Calculated properties

formula & space group & system & theory & remark & energy relative to the unstrained cell [meV/atom] & mean in-plane stress, positive in tension [GPa] \\
\hline
WC-type NbN & P-6m2 & -3.6% biaxial strain in the (10-10) plane & PET-OMat-S (machine-learned potential) & - & 69.74 & -29.97 \\
CoNi₃GeSi₃ & #6 & ε_biax = -1% in the (001) plane & GFN1-xTB (tight binding) & doubtful: it relaxed to a cell whose proportions differ from the given one's by over 8% & 1.323 & -1.520 \\